Calculated properties

Calculations on the WSi₂–BP(110) interface with r²SCAN with HSE06 band edges (remark: this method failed a lab check: a barrier's change between two contacts on one III–V crystal; this method failed a lab check: a barrier's change between two nitrides or other such compounds on Si or Ge) yield an n-type barrier height of 1.42 eV and a p-type barrier height of 0.52 eV. With r²SCAN+rVV10 with HSE06 band edges, we obtain for Fm-3m YB12(110) on R-3c GaF3(01-12) (remark: this method failed a lab check: a barrier's change between two metals on one substrate) an n-type barrier height of 2.21 eV and a p-type barrier height of 5.55 eV.